Calculated properties

Formula; Space group; Functional; Remark; Formation energy [eV per atom]
AuAg₃TeSe; Cm; r2SCAN+rVV10; doubtful: it includes the strain energy of another functional's geometry; 0.0
LuGaB2O6; R-3; PBEsol+D3; doubtful: it includes the strain energy of another functional's geometry; -2.7
Mn₂ZrB₄; Imm2; DFT-r2SCAN; -; -0.4
InCd₂KTe₂Se₂; Fmm2; DFT-r2SCAN; -; -0.7
SnGaIn₄Sc₆; I4/mmm; DFT-r2SCAN; -; -0.6
ZnSrC₂O₆; R3̄; BEEF-vdW; -; -1.9
Ba₄PoTe₃; Pm3̄m; DFT-HSE06; -; -2.0
CaGeTe₂; R3̄m; DFT (LDA); -; -0.8